| formula | symmetry | method | remark | result |
|---|---|---|---|---|
| Zn3TeS2 | Cc, monoclinic | DFT (r2SCAN) | - | theoretical minimum vertical gap between the valence and conduction bands 2.04 eV |
| YSi2(10-11) [P6/mmm] contact to Na2PtO2(001) [Immm] | - | r2SCAN+rVV10 with HSE06 band edges | this method failed a lab check: a barrier's change between two metals on one substrate | electron barrier height 1.41 eV; hole barrier height 1.77 eV |
| strontium trisulfide | Aea2, orthorhombic | HSE06 with spin-orbit coupling where it matters, averaged at 300 K, over all directions | - | average effective mass of holes with the HSE06 hybrid functional 0.78 m_0 |
| BeS(110) [F-43m]/K2Te(110) [Fm-3m] | - | r2SCAN+rVV10 with HSE06 band edges | - | VBM of the film relative to the substrate -0.983 eV; CBM of the film relative to the substrate 0.314 eV |
| film of Pt(110) [Fm-3m] on NdRhO3(100) [Pnma] | - | r2SCAN+rVV10 | - | shortest interfacial contact distance 1.97 angstrom; interface dipole 0.921 eV |
| forsterite (magnesium orthosilicate) | - | hybrid DFT (HSE06) | - | HSE06 Fermi surface complexity factor for electrons 1; HSE06 electron effective mass along the lightest direction 0.42 m_0; effective mass m* of electrons along the axis of largest mass from the HSE06 hybrid functional 0.44 m_0; minimum vertical separation between the two lowest conduction bands near the CBM (HSE06) 1.61 eV; assured electron complexity factor (HSE06) 1; assured HSE06 electron DOS effective mass 0.42 m_0 |
| wurtzite-type ZnO(10−10) with a Pd(111) overlayer | - | r2SCAN+rVV10 | - | interlayer distance at the interface 2.10 angstrom |
| I-4 ZnIn2Se4(100) on Pm-3m PbTiO3(100) | - | r2SCAN+rVV10 | - | work of separation 0.289 J m⁻²; shortest interfacial contact distance 2.85 angstrom; interface dipole -0.493 eV |